formula & symmetry & method & compression modulus [GPa] \\
\hline
platinum lead bismuth oxide (PtPbBiO$_{6}$) & P312, trigonal & MACE-MPA-0 (machine-learned potential) & 50 \\
Pb$_{3}$S$_{2}$Se & P$\bar{3}$m1, trigonal & PBEsol & 58 \\
MoTi3Si4 & Pmm2 & PET-OMat-S (machine-learned potential) & 150 \\
NbV2 & Fd-3m & optB88-vdW & 189 \\
intermetallic ZrPtNi$_{4}$ & F$\bar{4}$3m, cubic & EAM (force field) & 190 \\
Zr$_{3}$BC$_{3}$ & P4/mmm, tetragonal & HISS & 223 \\
Li$_{2}$Al$_{2}$SiGe & P$\bar{4}$m2, tetragonal & PET-OMAD-S (machine-learned potential) & 61 \\
Ta$_{2}$AsP & R3m, rhombohedral & PBEsol & 190 \\